Simulation summary

Formula, System, Method, Remark, Result
amorphous In-Ga-Zn-O (In:Ga:Zn = 10:1:1), "In atom (bonded to 5 O; to 6 O without the defect; 2.28 Å from the defect) at an O vacancy (charge +2; the missing O was bonded to 2 In and 1 Zn; nearest metals Zn at 2.2 Å, In at 2.3 Å, In at 2.9 Å, Ga at 3.0 Å and In at 3.6 Å)", HSE06 on r2SCAN geometries, "such values missed their lab check, which had only other elements; a learned potential made the glass", ¹¹⁵In quadrupolar coupling constant C_Q -237 MHz
glassy In2O3, "In atom (bonded to 5 O; to 6 O without the defect; 3.22 Å from the defect) at interstitial H (charge -1; as a hydroxyl; nearest metals In at 2.5 Å, In at 2.6 Å, In at 2.7 Å, In at 2.8 Å and In at 2.9 Å)", LAK on r2SCAN geometries, "such values missed their lab check, which had only other elements; a learned potential made the glass; it may ionize in a larger cell; metals trap two of the electrons, and in HSE06 such forms are almost never as stable as charge +1; includes a lasting rearrangement of the glass", ¹¹⁵In quadrupolar coupling constant C_Q 217 MHz
In-Ga-O in the amorphous phase (In:Ga at. ratio 2:1), "In atom (with a share of the trapped electrons; neighbours O at 2.16, 2.18, 2.18 and 2.21 Å; nearest metal In at 2.83 Å; 2.98 Å from the defect) at interstitial H (charge -1; as a hydroxyl; nearest metals In at 2.8 Å, In at 2.9 Å, Ga at 2.9 Å, In at 3.0 Å and In at 3.1 Å)", LAK on r2SCAN geometries, "such values missed their lab check, which had only other elements; a learned potential made the glass; metals trap two of the electrons, and in HSE06 such forms are almost never as stable as charge +1; includes a lasting rearrangement of the glass", ¹¹⁵In quadrupolar coupling constant C_Q 233 MHz; η (EFG) 0.72
amorphous In-Zn oxide (In:Zn = 2:1), "In atom (bonded to 6 O; 2.94 Å from the defect) at interstitial H (charge -1; as a hydroxyl; nearest metals Zn at 2.4 Å, In at 2.6 Å, In at 2.7 Å, Zn at 2.8 Å and In at 2.9 Å)", HSE06 on r2SCAN geometries, "such values missed their lab check, which had only other elements; a learned potential made the glass; it may ionize in a larger cell; metals trap two of the electrons, and in HSE06 such forms are almost never as stable as charge +1; includes a lasting rearrangement of the glass", ¹¹⁵In quadrupolar coupling constant C_Q -268 MHz
amorphous In-Zn oxide (In:Zn = 5:1), "In atom (bonded to 6 O; 3.73 Å from the defect) at an O vacancy holding two H (charge 0; as two H on metals; the missing O was bonded to 3 In; nearest metals In at 1.8 Å, In at 2.3 Å, In at 2.4 Å, In at 3.1 Å and In at 3.3 Å)", LAK on r2SCAN geometries, "such values missed their lab check, which had only other elements; a learned potential made the glass", ¹¹⁵In quadrupolar coupling constant C_Q 131 MHz
amorphous In-Ga-Zn-O (In:Ga:Zn = 3:2:1), "In atom (bonded to 4 O; 3.99 Å from the defect) at interstitial H (charge +1; as a hydroxyl; nearest metals Ga at 2.5 Å, In at 2.7 Å, Zn at 2.8 Å, Ga at 3.1 Å and In at 3.1 Å)", LAK on r2SCAN geometries, "such values missed their lab check, which had only other elements; a learned potential made the glass; includes a lasting rearrangement of the glass", ¹¹⁵In quadrupolar coupling constant C_Q -139 MHz
amorphous In-Ga-Zn oxide (In:Ga:Zn = 3:1:1), "In atom (with a share of the trapped electrons; neighbours O at 2.14, 2.16, 2.24 and 2.30 Å; nearest metal In at 2.91 Å; 1.85 Å from the defect) at an O vacancy with one H 3.4 Å away (charge -1; as H on metal; the missing O was bonded to 2 In, 1 Ga and 1 Zn; the metals nearest to the vacant site are In at 1.9 Å, In at 1.9 Å, In at 2.5 Å, Zn at 2.5 Å and Ga at 3.3 Å)", HSE06 on r2SCAN geometries, "such values missed their lab check, which had only other elements; a learned potential made the glass; metals trap two of the electrons, and in HSE06 such forms are almost never as stable as charge +1; the sign means little, as η is near 1", ¹¹⁵In quadrupolar coupling constant C_Q 208 MHz; η (EFG) 0.91
amorphous In-Ga-Zn-O (In:Ga:Zn = 4:1:1), "In atom (bonded to 6 O; 3.75 Å from the defect) at an O vacancy (charge +2; the missing O was bonded to 2 In and 1 Ga; nearest metals Ga at 2.2 Å, In at 2.3 Å, In at 2.4 Å, Zn at 3.0 Å and In at 3.0 Å)", HSE06 on r2SCAN geometries, "such values missed their lab check, which had only other elements; a learned potential made the glass; includes a lasting rearrangement of the glass; the sign means little, as η is near 1", ¹¹⁵In quadrupolar coupling constant C_Q 193 MHz